Compound, Space group, Theory, Effective mass of electrons [m₀]
Ba2PuTaO6, No. 225, r2SCAN, 0.71